DFT results

HSE06 run on α-aluminum oxide (R-3c, No. 167), silicon–nitrogen complex (Si_Al–N_O), +1 charge state, S = 1/2, symmetry close to C1 finished: net spin on all the Al atoms = 0.02 electrons, net spin on all the N atoms = 0.82 electrons, net spin on all the O atoms = 0.16 electrons, net spin on all the Si atoms = 0.00 electrons
PBEsol run on cubic Al3Sc (scandium trialuminide) (Pm-3m, No. 221), W randomly substituted for Al, 4% of Al sites, equivalent to 2.9 per 100 total lattice sites finished: density of states at the Fermi level = 0.37 states/(eV atom)
LAK on r2SCAN geometries run on amorphous Ga2O3, O atom (bonded to 2 Ga; to 3 Ga without the defect; 1.60 Å from the defect) at interstitial H (charge -1; as a hydroxyl; nearest metals Ga at 2.4 Å, Ga at 2.4 Å, Ga at 2.5 Å, Ga at 3.0 Å and Ga at 3.2 Å) (remark: such values missed their lab check; a learned potential made the glass; metals trap two of the electrons) finished: quadrupole coupling C_Q of ¹⁷O = 4.45 MHz
PBE0-D3(BJ)//ωB97X-D3(BJ) run on gas-phase abstraction Rh(EtCp)(cod) + CH3 → Rh(cyclo[C(CH2CH2)CHCHCHCH])(cod) + CH4, cod: 1,5-cyclooctadiene (remark: the same calculation in ωB97M-V missed its lab check on activation energies) finished: activation enthalpy at 298 K (from separated reactants, doublet path) = 39.4 kJ/mol
PBEsol on r2SCAN geometries run on TaC (Fm-3m), Sb migration by the vacancy mechanism, on C's site, paired with a vacancy of C (remark: not checked against measurements; activation energies built on it missed their lab check) finished: migration barrier (in all three dimensions) = 3.81 eV, top of the highest hop in which the guest moves (above the lowest guest-vacancy pair) = 3.71 eV
r2SCAN ΔSCF on r2SCAN+rVV10 geometries run on Cl:Si0.5Ge0.5(100)-(2×1) with both atoms of every dimer singly Cl-terminated, surface Si atom (bonded to Cl and 2 Ge, and to N of the adsorbate; 1.9 Å below the adsorbate-free surface's top heavy atom) beside reacted NF3 (split into FN (on Ge and Si), F (on Si) and F (on Ge)), surface concentration Γ = 0.82 nm⁻² (remark: one random arrangement of the alloy; other products may be lower) finished: core-level Si 2p3/2 binding energy (from the vacuum level of the adsorbate-free surface, calibrated to one measured line) = 106.46 eV, core-level Si 2p3/2 binding-energy shift (relative to the substrate's own line) = 1.15 eV, initial-state part of the Si 2p3/2 shift (relative to the substrate's own line) = 0.65 eV, final-state (screening) part of the Si 2p3/2 shift (relative to the substrate's own line) = 0.50 eV
HISS run on N vacancy in the vicinity of the a-Si3N4/a-Al2O3 interface, 3-coordinated site (all Si) in amorphous Si3N4, 5.2 Å away from interface 2 (remark: one site in one model; a metastable level in HSE06; not converged with the cell's size; the same calculation in HSE06 missed its lab check) finished: transition level above valence band of amorphous Si3N4 (-2/-3) = 2.71 eV
r²SCAN run on an O vacancy near the interface of amorphous Al2O3 on β-Ga2O3(-201), 6.0 Å into the β-Ga2O3 from interface 1, at a site bonded to 4 Ga (remark: one site in one model; a metastable level in HSE06; the same calculation in HSE06 missed its lab check) finished: transition level above valence band of β-Ga2O3 (+2/+1) = 2.59 eV, transition level above valence band of β-Ga2O3 (+1/0) = 1.98 eV